r2SCAN+rVV10 predicts that P6/mmm AlB2(0001) on Pnma TiSi(110) has a work of separation of 2.75 J/m², a shortest distance across of 2.09 Å and a contact potential of 2.03 eV. r2SCAN+rVV10 predicts that P6/mmm MgB2(10-10) on I4/mmm Bi2O2Se(103) (remark: this method failed a lab check: work of separation) has a work of separation of 1.86 J/m². r2SCAN+rVV10 predicts that C2/m Lu2Si2O7(110) on P4_2/mnm GeO2(100) has a work of separation of 0.554 J/m², a shortest distance across of 1.92 Å and an interface dipole of -0.346 eV. r2SCAN+rVV10 predicts that F-43m AlAs(110) on Cmcm InBr(110) has a work of separation of 0.620 J/m², a shortest distance across of 2.36 Å and an interface dipole of 1.07 eV. r2SCAN+rVV10 gives Fm-3m CdF2(110) on Pm-3m Sr3BiN(110) a work of separation of 1.52 J/m², a shortest distance across of 2.30 Å and an interface dipole of 1.79 eV. r2SCAN+rVV10 predicts that Fm-3m Cu(110) on R3m BaTiO3(11-20) (remark: this method failed a lab check: work of separation) has a work of separation of 1.03 J/m². r2SCAN+rVV10 predicts that Fd-3m Si(110) on I-42d CuAlSe2(110) has a work of separation of 1.90 J/m², a shortest distance across of 2.24 Å and an interface dipole of 0.323 eV. r2SCAN+rVV10 gives P6_3/mmc MoTe2(0001) on Amm2 La4O4Se3(110) a work of separation of 0.460 J/m², a shortest distance across of 3.10 Å and an interface dipole of 0.424 eV. r2SCAN+rVV10 predicts that Im-3m W(110) on Pnma CaSnO3(010), lattice match 3 (remark: this method failed a lab check: work of separation) has a work of separation of 3.11 J/m². r2SCAN+rVV10 predicts that F-43m BeSe(110) on I4_1/a BaWO4(101), lattice match 3 has a work of separation of 0.710 J/m², a shortest distance across of 1.59 Å and an interface dipole of 2.34 eV. r2SCAN+rVV10 predicts that P6_3/mmc Zr3Al3C5(0001) on P-6m2 WC(10-10) has a work of separation of 3.80 J/m², a shortest distance across of 1.99 Å and a contact potential of -2.68 eV. r2SCAN+rVV10 gives the Al-terminated 211 MAX-type Ta2AlC(0001)/Zn(0001) interface a work of separation of 1.85 J/m², a work of adhesion (at most twice the metal's surface energy) of 1.15 J/m², a contact angle of 0 degrees and a spacing of 2.42 Å. r2SCAN+rVV10 predicts that Im-3m K(110) on Fd-3m MgSc2S4(110) (remark: this method failed a lab check: work of separation) has a work of separation of 0.938 J/m². r2SCAN+rVV10 predicts that I4/mmm ZrAl3(001) on Fm-3m LaSb(100) has a work of separation of 1.41 J/m², a shortest distance across of 2.85 Å and a contact potential of 0.453 eV. r2SCAN+rVV10 predicts that Pm-3m ScAl3(100) on I4_1/amd Mg2NF(100), lattice match 3 (remark: this method failed a lab check: work of separation) has a work of separation of 1.32 J/m². r2SCAN+rVV10 gives Im-3m Li(110) on Pm-3m HfIr3(110), lattice match 2 a work of separation of 3.12 J/m², a shortest distance across of 2.44 Å and a contact potential of -1.38 eV.